DFT-r2SCAN predicts that dimanganese boride (Mn$_2$B) (I4/mcm, tetragonal) has a lattice constant a of 5.022 Å, a lattice constant c of 4.071 Å, a density of 7.808 g/cm³ and a mean distance to the nearest neighbour of 2.110 Å. In experiments on Mn2B (I4/mcm), a = 5.148, c = 4.208 Å (CuAl2 type, X-ray diffraction) and the density is 7.2 g/cm³ (CuAl2 type, directly measured, not X-ray, direct density measurement). DFT-PBEsol predicts that Cd$_2$InSn (P2$_1$/m, monoclinic) has a density of 7.924 g/cm³, a mean distance to the nearest neighbour of 2.961 Å, a lattice constant a of 6.028 Å, a lattice constant b of 5.380 Å, a lattice constant c of 6.063 Å and a β of the conventional cell of 102.3 °. SevenNet-l3i5 (machine-learned potential) gives Cd2STe (R3m) (R3m order with 38% unlike pairs) a formation energy of -0.51 eV/atom. PET-OMat-S (machine-learned potential) gives Ir$_5$RhTa$_2$ (Amm2, orthorhombic) a lowest optical phonon at the zone centre (negative if imaginary) of 98.48 cm⁻¹. PET-MAD-S 1.6 (machine-learned potential) predicts that Nb10Ga7 (P-31m) has a lowest optical phonon at the zone centre (negative if imaginary) of 74.50 cm⁻¹. LAK predicts that hexagonal La2O3 (P-3m1) (+2% uniaxial strain along [11-20], other dimensions held) has a mean electron effective mass of 1.28 m_e. DFT-PBEsol gives Am$_2$BrClO$_2$ (P4mm, tetragonal) (+2% biaxial strain in the (100) plane) a largest spin moment on one atom of 6.032 μB, an energy relative to the unstrained cell of 3.989 meV/atom and a mean in-plane stress, positive in tension of 1.923 GPa. SevenNet-l3i5 (machine-learned potential) predicts that InLaNi$_2$ (Amm2, orthorhombic) has a lowest optical phonon at the zone centre (negative if imaginary) of 78.10 cm⁻¹.